First-principles data

GLLB-SC gives HfZrTi₂S₈ (space group P2) (remark: doubtful) an electron effective mass m* of 0.76 m0. WC predicts that Ca6AsNSb2 (space group Fm-3m) has an electron effective mass m* of 0.21 m0.